LDA (VWN) gives an atomically thin sheet of indium monoselenide a directionally averaged hole effective mass (harmonic mean) of 0.653 mₑ.